{"formula": "Pt3Ti5", "sg": "Cmmm, #65", "xc": "HSE06", "energy of formation [eV/atom]": -0.79}
{"formula": "BaAlBSnO6", "sg": "R3, #146", "xc": "LDA", "remark": "doubtful: it includes the strain energy of another functional's geometry", "energy of formation [eV/atom]": -2.71}
{"formula": "CdSnPAs", "sg": "I212121", "xc": "HSE06", "energy of formation [eV/atom]": -0.18}
{"formula": "SnHf3CGe3", "sg": "P3m1", "xc": "TPSS", "remark": "doubtful: it includes the strain energy of another functional's geometry", "energy of formation [eV/atom]": 0.51}
{"formula": "Au2SiSe3", "sg": "Imm2, #44", "xc": "AM05", "remark": "doubtful: it includes the strain energy of another functional's geometry", "energy of formation [eV/atom]": -0.06}
{"formula": "VNbHfN3", "sg": "P312, #149", "xc": "HSE06", "energy of formation [eV/atom]": -1.24}
{"formula": "AlMgTlCl6", "sg": "P312, #149", "xc": "r2SCAN+SOC", "energy of formation [eV/atom]": -1.76}
{"formula": "Cd2Pb2S3Te", "sg": "Cm, #8", "xc": "PET-MAD-S 1.6 (machine-learned potential)", "energy of formation [eV/atom]": -0.63}
{"formula": "AlIn4P3As2", "sg": "R3m, #160", "xc": "r2SCAN", "energy of formation [eV/atom]": -0.42}
{"formula": "PbHgCu2S4", "sg": "I-42m, #121", "xc": "PET-MAD-S 1.6 (machine-learned potential)", "energy of formation [eV/atom]": -0.31}
{"formula": "Hg2SiSeS3", "sg": "P1", "xc": "PBEsol", "energy of formation [eV/atom]": -0.39}
{"formula": "In4PSb3", "sg": "P3m1", "xc": "r2SCAN", "energy of formation [eV/atom]": -0.22}
{"formula": "AlScYMg", "sg": "F-43m, #216", "xc": "HSE06", "energy of formation [eV/atom]": -0.33}
{"formula": "Hg3SeTe2", "sg": "P63mc, #186", "xc": "r2SCAN+D4", "energy of formation [eV/atom]": -0.17}
{"formula": "Al2GaInSb4", "sg": "P-4m2, #115", "xc": "PBEsol+D3", "energy of formation [eV/atom]": -0.10}
{"formula": "Mo4CuAl3", "sg": "P3m1", "xc": "r2SCAN", "energy of formation [eV/atom]": 0.13}
{"formula": "K4SeTe", "sg": "R-3m", "xc": "PET-OMat-S (machine-learned potential)", "energy of formation [eV/atom]": -1.07}
{"formula": "CsIO3", "sg": "R3m, #160", "xc": "SevenNet-0+D3(BJ) (machine-learned potential)", "energy of formation [eV/atom]": -1.18, "expt.": "CsIO3 (phase not stated): formation enthalpy = -526.3 kJ/mol, or -1.091 eV/atom (298 K)"}
{"formula": "ZrTiN2", "sg": "P-6m2", "xc": "RPA@r2SCAN", "energy of formation [eV/atom]": -1.67}
{"formula": "YScO3", "sg": "Imma", "xc": "optB88-vdW", "remark": "doubtful: it includes the strain energy of another functional's geometry", "energy of formation [eV/atom]": -3.85}
{"formula": "HfIn2Br6", "sg": "C2/m, #12", "xc": "GAM", "energy of formation [eV/atom]": -1.12}
{"formula": "SrCaZnAs2", "sg": "Cmc21", "xc": "r2SCAN", "energy of formation [eV/atom]": -1.19}
{"formula": "Rb2NaN", "sg": "C2, #5", "xc": "PBEsol", "energy of formation [eV/atom]": 0.42}
{"formula": "InScN2", "sg": "Amm2, #38", "xc": "r2SCAN", "energy of formation [eV/atom]": -1.02}